First-principles data

Within PBE0-D3(BJ), gaseous Zr(NMe2)3(OPh) is found to have a r(Zr-N) between the central atom and the ligand of 2.033 Å, a r(Zr-O) between the central atom and the ligand of 1.984 Å, a q(Zr) of the central atom, IAO of 1.43 e and a Bader partial charge on the Zr centre of 2.44 e. gaseous Zr(NCO)(OMe)3 was studied in PBE0-D3(BJ), where its r(Zr-N) between the central atom and the ligand equals 2.078 Å, its r(Zr-O) between the central atom and the ligand equals 1.910 Å, its q(Zr) of the central atom, IAO equals 1.61 e and its Bader partial charge on the Zr centre equals 2.64 e. Within B3LYP-D4/C-PCM, the second transition state in the aqueous cleavage of the Zr-N bond of Zr(OH)3-NH2 (a cluster model of the oxidised surface of a nitride of Zr) by HF2⁻ (3 further explicit waters, etchant at 1 mol/L, a path on which the metal first binds the new group; at this point: Zr-F forms) is found to have an internuclear distance of the scissile Zr–N bond to the leaving group of 2.409 Å, an imaginary frequency magnitude of 114 cm⁻¹, a r(Zr–F, forming) of 2.849 Å and a forming bond–leaving group bond angle of 66 deg. the first intermediate in the aqueous cleavage of the Zr-N bond of ZrF3-NHZr(OH)3 (a cluster model of the oxidised surface of a nitride of Zr) by H2O2 (keeping its O-O bond) (3 further explicit waters, etchant at 1 mol/L, a path on which the metal first binds the new group; at this point: with the bond whole and a new group other than water on the metal) was studied in B3LYP-D4/C-PCM, where its internuclear distance of the scissile Zr–N bond to the leaving group equals 2.324 Å.